DFT results

yttrium replacing hafnium paired with a vacancy of oxygen at the 180-degree domain wall on (100) in polar orthorhombic (Pca21) Hf0.5Zr0.5O2, wall reversing the tetragonal pattern but preserving polar-layer alignment, cations ordered in alternating c planes, one defect pair per 51 Å² of wall, overall charge +1, nonpolar parent-cell positions (0, 0, 0) and (0.25, -0.25, -0.25), oxygen site with 3-fold coordination by r2SCAN+rVV10 (remark: the defect changes its form as the wall passes) → shortest bond of Y (at its best place at the wall) 2.13 Å, Bader charge of Y (at its best place at the wall) 2.23 e, shortest bond of Y (in its preferred domain) 2.11 Å, Bader charge of Y (in its preferred domain) 2.23 e
gas-phase dissociative electron attachment e⁻ + BH(NMe2) → BH + NMe2⁻ by CCSD(T)//ωB97X-D3(BJ) (remark: not checked against measurements) → thermochemical threshold energy at 0 K 4.03 eV
one added water molecule (whole or as two hydroxyls) in amorphous Ga-Zn oxide (Ga:Zn = 1:1), at a site beside a void where it rests at charge 0 as two hydroxyls, with O bonded to Ga at 1.88 Å, Ga at 1.98 Å, and O bonded to Ga at 2.00 Å, Ga at 2.14 Å, Ga at 2.20 Å by HSE06 (relaxed in HSE06) (remark: a learned potential made the glass; not checked against measurements, and a related check on crystals missed; one site in one model) → energy as two hydroxyls less that as the whole molecule -0.15 eV
pair of bare W(110) and, as its reference, amorphous SiO2 with 4.1 OH/nm², initial uptake of dichlorobis(cyclopentadienyl)hafnium after the inhibitor acetylacetone (enol) (100 Pa; a layer with a one-molecule gap in each cell wherever it stays), precursor gas at 10 Pa by transition-state theory on r2SCAN+rVV10 (no better than guessing on published processes) (remark: this method missed its lab check on sticking probabilities; first steps on ideal surfaces, not a film's selectivity; one patch of a glass that a learned potential made; the limits are for a further step that takes 1 s or no time; the reference surface relaxed to a lower form; the slab has a lower form; this approach missed its lab check on selectivity; uptake on SiO2 may be too low; uptake on W(110) may be too high) → lower limit of log10 of the uptake rate on W(110) over that on SiO2 (150 °C) 0.0, upper limit of log10 of the uptake rate on W(110) over that on SiO2 (150 °C) 2.0
Hf0.5Zr0.5O2:(Y,W) in the polar Pca2₁ phase, on 12.5% and 6.25% of cation sites respectively, no applied stress, one SQS realization with cell contents Hf13Zr13Y4W2O64 by DFT-HSE06 (remark: not checked against measurements) → lattice constant a 5.299 Å, lattice constant b 5.077 Å, lattice constant c 5.102 Å
Mo(NH2)I2 bound to the (001) face of β-Mo2N terminated by both molybdenum and nitrogen by rev-vdW-DF2 (remark: the program warned about an electronic state) → N-H bond length within the adsorbate 1.02 Å
Σ99 (557)[1-10] symmetric tilt grain boundary in diamond-cubic Ge by DFT-PBEsol (remark: not checked against measurements; a lower structure may exist; may not be converged; may depend on the cell's size) → work of separation 1.82 J/m²
W_Nb in NbSi2(10-12) (Si-terminated, site depth 4.1 Å) by RPBE on rescaled rev-vdW-DF2 geometries (remark: the same calculation in rev-vdW-DF2 missed its lab check on pure metals) → substitution energy (W taken from solid W, Nb returned to solid Nb) 0.72 eV